- Si-doped GaAlAs2 (P-4m2, 3.12% of Ga sites substituted, 3.4×10²⁰ cm⁻³), ordered alloy, periodically repeated neutral dopants, lattice constants fixed at the undoped r2SCAN values, no SOC: r2SCAN (remark: the same calculation in HSE06 missed its lab check; the sampled k-points may miss some valleys) optical bandgap increase of the undoped host with as many excess electrons in a homogeneous neutralizing background 0.309 eV, optical effective mass for the same electron doping modelled by a uniform neutralising background instead of dopants 0.276 mₑ, bare plasma frequency ω_p of the dopant-free host with equally many electrons in jellium 1.31 eV